Computed values

* InPd5P (space group P4/mmm, tetragonal), (112) slab, top layer 2 Pd, then PdInP: r2SCAN mean in-plane tensile surface stress 1.9 N/m
* Sn2AgYSe4 (space group P2/m, monoclinic), (100) slab, top layer a half-occupied layer of YSn, then 2 Se: r2SCAN+rVV10 mean in-plane tensile surface stress -0.2 N/m
* GaCa3Na3P4 (space group P63mc, hexagonal), (10-10) slab, top layer Ca, then 2 Na: r2SCAN mean in-plane tensile surface stress 0.0 N/m
* AuLa (space group Cmcm, orthorhombic), (110) slab, top layer Au, then La: r2SCAN mean in-plane tensile surface stress 0.6 N/m